Calculated properties

With r2SCAN meta-GGA, we obtain for the 121Sb Mössbauer spectrum of LaRu4Sb12 in Im-3 a δ$_{IS}$ (Sb, rel. to InSb) of -0.26 mm/s, a quadrupole coupling eQV_zz at the Sb site of 8.44 mm/s, a V$_{zz}$ at the Sb nucleus of -19.3 ×10²¹ V/m² and a quadrupole asymmetry parameter for antimony of 0.39.
With r2SCAN+rVV10, we obtain for orthorhombic CuPt$_2$Te$_4$ in Cmmm, no. 65 an interband part of Im ε(ω) at a photon energy of 3 eV of 9.4 and an interband part of Im ε(ω) at a photon energy of 5 eV of 11.
With r2SCAN meta-GGA, we obtain for trigonal U$_2$PH$_2$S in P$\bar{3}$m1, no. 164 an average Bader charge of U of 1.87 e, an average Bader charge of P of -1.39 e, an average Bader charge of H of -0.56 e and an average Bader charge of S of -1.24 e.
Calculations on monoclinic FeH$_2$P$_3$O$_{10}$ in P2$_1$/c, no. 14 with r2SCAN+U yield an elastic stiffness C44 of 27.9 GPa, an elastic stiffness C55 of 20.7 GPa, an elastic stiffness C66 of 33.2 GPa, an elastic stiffness C15 of -10.2 GPa, an elastic stiffness C25 of 1.0 GPa and an elastic stiffness C35 of -12.4 GPa.
With r2SCAN+U, we obtain for orthorhombic Mg$_{14}$FeCrO$_{16}$ in Pmmm, no. 47 a Mg–O nearest-neighbor distance of 2.01 Å, a Cr–O nearest-neighbor distance of 2.07 Å and a Fe–O nearest-neighbor distance of 2.08 Å.
Calculations on Sc3Au4Ga2 in C2/m with r2SCAN meta-GGA yield an average Bader charge of Sc of 1.65 e, an average Bader charge of Au of -1.28 e and an average Bader charge of Ga of 0.09 e.
Calculations on monoclinic CmAsO$_3$ in P2$_1$/m, no. 11 with r2SCAN meta-GGA yield an effective mass of electrons of 1.30 m0.
With r2SCAN shifted to the HSE06 gap, we obtain for rhombohedral Gd$_6$SeO$_{12}$ in R$\bar{3}$, no. 148 a photon energy hν at the 1 per micron onset of direct absorption of 3.98 eV, a computed blueshift of the absorption onset from the bandgap of 0.30 eV, a photon energy hν at the 10 per micron onset of direct absorption of 5.73 eV, an α$_{direct}$ at λ = 589 nm of 0.00 per μm and an ideal solar cell efficiency η (thickness L = 0.5 μm, direct absorption) of 0.1 %.
With r2SCAN+rVV10 shifted to the HSE06 gap, we obtain for orthorhombic Ca$_5$Po$_4$Se in Immm, no. 71 a long-wavelength refractive index of 2.54, a high-frequency dielectric constant of 6.45, a 589 nm refractive index of 2.77, a zero-frequency electronic birefringence Δn(0) of 0.007, a refractive-index anisotropy at 589 nm of 0.010 and a photon energy hν at the 1 per micron onset of direct absorption of 3.05 eV.
Calculations on trigonal ZnGeTeO$_6$ in P$\bar{3}$1c, no. 163 with r2SCAN shifted to the HSE06 gap yield a long-wavelength refractive index of 1.92, a high-frequency dielectric constant of 3.70, a 589 nm refractive index of 1.95, a zero-frequency electronic birefringence Δn(0) of 0.073, a refractive-index anisotropy at 589 nm of 0.074 and an Abbe number (ν$_d$) of 41.
Calculations on tetragonal KH$_4$Cl$_5$ in I4$_1$/a, no. 88 with HSE06 hybrid DFT yield a computed smallest direct gap of 7.11 eV and a computed fundamental gap including spin–orbit effects of 6.97 eV.
With r2SCAN shifted to the HSE06 gap, we obtain for hexagonal Sr$_3$C$_3$Te in P$\bar{6}$m2, no. 187 a long-wavelength refractive index of 2.35, a high-frequency dielectric constant of 5.54, a 589 nm refractive index of 2.72, a zero-frequency electronic birefringence Δn(0) of 0.517, a refractive-index anisotropy at 589 nm of 1.081 and a photon energy hν at the 1 per micron onset of direct absorption of 2.36 eV.
Calculations on orthorhombic SrHg$_2$ in Imma, no. 74 with r2SCAN meta-GGA yield a color coordinate L* of 78, an a* of 7, a b* (CIELAB color) of 6 and a C* value in CIELAB color space of 9.
Calculations on Hf6IrIn2 in P-62m with r2SCAN meta-GGA yield a density of states at the Fermi energy of 0.87 per eV per atom.
With HSE06 hybrid DFT, we obtain for PbSn(PO4)2 in P21/c a computed smallest direct gap of 5.74 eV, a computed fundamental gap including spin–orbit effects of 5.44 eV and a computed minimum vertical band gap in the presence of SOC of 5.46 eV.
With r2SCAN meta-GGA, we obtain for orthorhombic ScNiRu in Imma, no. 74 an interband part of Im ε(ω) at a photon energy of 0.5 eV of 84, an interband part of Im ε(ω) at a photon energy of 0.75 eV of 61, an interband part of Im ε(ω) at a photon energy of 1 eV of 52, an interband part of Im ε(ω) at a photon energy of 1.25 eV of 43, an interband part of Im ε(ω) at a photon energy of 1.5 eV of 39 and an interband part of Im ε(ω) at a photon energy of 2 eV of 30.
Calculations on hexagonal TiPdSn in P6$_3$/mmc, no. 194 with r2SCAN meta-GGA yield an average volume per atom of 17.7 Å^3/atom.
With r2SCAN meta-GGA, we obtain for tetragonal ZrTi$_2$Pt$_4$Sb$_4$ in I$\bar{4}$2m, no. 121 a mean Zr Bader volume of 14.1 Å³, a mean Ti Bader volume of 10.9 Å³, a mean Pt Bader volume of 26.0 Å³ and a mean Sb Bader volume of 25.5 Å³.
With r2SCAN meta-GGA, we obtain for cubic TiTaMoCo in F$\bar{4}$3m, no. 216 an average Bader charge of Ti of 1.29 e, an average Bader charge of Ta of 0.62 e, an average Bader charge of Mo of -0.95 e and an average Bader charge of Co of -0.96 e.
With r2SCAN meta-GGA, we obtain for cubic double perovskite Ba$_2$BiSbO$_6$ a highest zero-field quadrupole resonance frequency of the O nuclei of 1.64 MHz.
With r2SCAN meta-GGA, we obtain for tetragonal La$_2$Pd$_4$BiAs$_3$ in P$\bar{4}$m2, no. 115 a color coordinate L* of 74, an a* of 0.00, a b* (CIELAB color) of 1 and a C* value in CIELAB color space of 1.
With r2SCAN meta-GGA, we obtain for monoclinic Ti$_3$AuC in P2$_1$/m, no. 11 an interband part of Im ε(ω) at a photon energy of 3 eV of 13 and an interband part of Im ε(ω) at a photon energy of 5 eV of 8.3.
With r2SCAN meta-GGA, we obtain for orthorhombic KAgF$_3$ in Pnma, no. 62 an energy offset ΔE to the next same-spin valence band of 0.54 eV.
With r2SCAN meta-GGA, we obtain for CmIO5 in C2/c an effective mass of electrons of 0.51 m0.
Calculations on MgPtAl2 in Cmcm with r2SCAN meta-GGA yield an unscreened Drude ħω_p of 6.15 eV, a minimum unscreened ħω_p over polarizations of 4.38 eV, a first (lowest) plasmon energy of 17.61 eV, a plasmonic quality factor −ε$_1$/ε$_2$ at 633 nm of 0.89, an absorptance averaged over the solar spectrum in the opaque limit of 33 % and a luminous transmittance of a 10 nm thick film of 39 %.
Calculations on trigonal Mg$_2$Pd$_4$In$_3$ in P$\bar{3}$m1, no. 164 with r2SCAN meta-GGA yield an optical dielectric constant (real part, 633 nm) of -2.8 and an Im(ε) at 633 nm of 5.2.
With r2SCAN+SOC, we obtain for Mg3(BO3)F3 in P63/m a valence-band spin splitting of 0.00 meV, a valence-band spin-splitting coefficient α of 0.00 eV Å, a spin splitting of the conduction band of 0.00 meV and a spin-splitting parameter α of the conduction band of 0.00 eV Å.
Calculations on orthorhombic La$_3$CuAg in Cmcm, no. 63 with r2SCAN meta-GGA yield an elastic stiffness C44 of 21.3 GPa, an elastic stiffness C55 of 20.5 GPa and an elastic stiffness C66 of 21.8 GPa.
Calculations on monoclinic ordered SrI$_{1.5}$Br$_{0.5}$ in C2/m, no. 12 with r2SCAN+rVV10 yield a 5p orbital population per I atom (occupied states) of 5.7, a VBM-referenced center of mass of the occupied I 5p partial DOS of -1.02 eV, a 4p orbital population per Br atom (occupied states) of 5.8 and a VBM-referenced center of mass of the occupied Br 4p partial DOS of -2.40 eV.
With GW (G₀W₀@r2SCAN), we obtain for tetragonal Ag$_2$InBS$_4$ in I$\bar{4}$, no. 82 a computed smallest direct gap of 2.40 eV, a Z(VBM) of 0.77, a quasiparticle residue at the bottom of the conduction band of 0.80, a computed fundamental gap including spin–orbit effects of 2.17 eV and a computed minimum vertical band gap in the presence of SOC of 2.39 eV.
With r2SCAN meta-GGA, we obtain for HfTaNb4 in C2/m a reflectivity at 450 nm of 50 %, a reflectivity at 550 nm of 49 %, a reflectivity at 633 nm of 57 % and a reflectivity at 650 nm of 60 %.
Calculations on trigonal WMo$_3$Te$_4$Se$_4$ in P3m1, no. 156 with r2SCAN+rVV10 yield an electron density-of-states effective mass of 1.3 m0, an effective density of states in the conduction band at 300 K of 3.6e+19 cm^-3, an energy separation to the next conduction band of 0.24 eV, a hole mass of 1.4 m0, a m*$_{DOS}$,h of 2.2 m0 and a 300 K effective density of valence-band states N$_V$ of 7.9e+19 cm^-3.